First-principles data

monoclinic HfO2 in P21/c, barium–tungsten defect pair (BaHf–WHf), charge -1, spin 1/2, about C1 symmetry, nucleus: O with 1 W at 1.92 Å and 2 Hf at 2.09 to 2.19 Å, 1.92 Å from the atom with the most spin; HSE06; Fermi contact hyperfine coupling a_iso of ¹⁷O -3.38 MHz; axial component of the ¹⁷O hyperfine tensor, (A∥ − A_iso)/2 -9.49 MHz; ¹⁷O nuclear quadrupole coupling e²Qq/h -2.15 MHz; EFG asymmetry parameter η 0.35; net unpaired spin inside the atomic Voronoi polyhedron 0.064 electrons; site-projected net spin of p character (PAW sphere) 0.028 electrons